Within r2SCAN, Na7Be8MnSiO4(AsO4)7 (space group C2) (remark: the magnetic order is undecided) is found to have a net spin moment of 0.09 μB per atom. PrC12Br2 (space group Imma) was studied in r2SCAN+rVV10 (remark: 4f moments left out), where its net spin moment equals 0.00 μB per atom. Within r2SCAN, K2BiNbO6 (space group Fm-3m) is found to have a net spin moment of 0.00 μB per atom. Within r2SCAN, IrB2 (space group Pmmn) is found to have a net spin moment of 0.00 μB per atom. Pb2Ir2O7 pyrochlore was studied in r2SCAN, where its net spin moment equals 0.00 μB per atom. Ba5Sn4O13 (space group I4/mmm) was studied in r2SCAN, where its net spin moment equals 0.00 μB per atom. BaTb2O4 (space group C2/m) was studied in r2SCAN (remark: 4f moments left out), where its net spin moment equals 0.00 μB per atom. Li3VO4 (space group Pmn2_1) was studied in r2SCAN+U+rVV10, where its net spin moment equals 0.00 μB per atom. Within HSE06, La3Zn3SbAs2O3 (space group C2/m) is found to have a net spin moment of 0.00 μB per atom. Within r2SCAN, BaPtO2 (space group Pnma) is found to have a net spin moment of 0.00 μB per atom. Within HSEsol, TlAg15Mg8Ge8Se32 (space group P2) is found to have a net spin moment of 0.00 μB per atom. Within r2SCAN+rVV10, Rh5Ge2Bi (space group Pbam) is found to have a net spin moment of 0.00 μB per atom. La2BeAl2O7 (space group P-42_1m) was studied in r2SCAN, where its net spin moment equals 0.00 μB per atom. Within r2SCAN+rVV10, Ac6O5I6 (space group Pmm2) is found to have a net spin moment of 0.00 μB per atom. Within r2SCAN, CaIrZn (space group Cmcm) is found to have a net spin moment of 0.00 μB per atom. Within r2SCAN, Fe6GaSb3 (space group P6_3/m) is found to have a net spin moment of 1.64 μB per atom. Zr3(CN2)N3 (space group R3m) was studied in r2SCAN (remark: the magnetic order is undecided), where its net spin moment equals 0.11 μB per atom. Within r2SCAN+rVV10, In6AsP5 (space group C222) is found to have a net spin moment of 0.00 μB per atom. Within MS2, CuBe5 (space group F-43m) is found to have a net spin moment of 0.00 μB per atom. V9SiO25 (space group P-1) was studied in r2SCAN+U (remark: the magnetic order is undecided), where its net spin moment equals 0.03 μB per atom. Within r2SCAN, La6Zr21C26 (space group Fm-3m) is found to have a net spin moment of 0.00 μB per atom. Within r2SCAN, Mo2Al3Si (space group C2) is found to have a net spin moment of 0.00 μB per atom. Within r2SCAN, YCu2Al5 (space group Immm) is found to have a net spin moment of 0.00 μB per atom. MgGaBr3 (space group Pnma) was studied in r2SCAN, where its net spin moment equals 0.00 μB per atom. Within r2SCAN, Rb18Ti4O17 (space group P-1) is found to have a net spin moment of 0.00 μB per atom. Within r2SCAN, Y2WO6 (space group P321) is found to have a net spin moment of 0.00 μB per atom. Within r2SCAN+rVV10, LiCu4Mg9BeAl5Te20 (space group I-4) is found to have a net spin moment of 0.00 μB per atom. Mo3Te2O15 (space group Cc) was studied in r2SCAN, where its net spin moment equals 0.00 μB per atom. Within HSEsol, reidite (ZrSiO4) (space group I4_1/a) is found to have a net spin moment of 0.00 μB per atom. Within r2SCAN, RuTeSe (space group P2_13) is found to have a net spin moment of 0.00 μB per atom. Sn2O3 (space group R-3) was studied in rev-vdW-DF2, where its net spin moment equals 0.00 μB per atom. Within HSE06, Ga3AlO6 (space group P2/c) is found to have a net spin moment of 0.00 μB per atom.